Computed values

Formula  Symmetry  Functional  DFT+SOC formation energy [eV/atom]  Fermi-level DOS including spin-orbit effects [per eV per atom]
rhombohedral Cm2AsSe  R-3m, #166  r2SCAN+rVV10  -1.806  0.41
tetragonal LaCm4N5  I4, #79  r2SCAN  -1.550  0.04
monoclinic Sr2PtCmO6  P21/c, #14  r2SCAN  -2.426  0.72
Ba2ScCmO6  Fm-3m  r2SCAN  -3.137  0.27
CmPN3  P21  r2SCAN  -0.862  0.16